formula	space group	theory	calculated minimum vertical band gap [eV]
KBa$_2$PO	P4/mmm	PBEsol0	1.744
monoclinic H$_2$CdO$_2$	-	GW (G0W0 from PBEsol)	3.449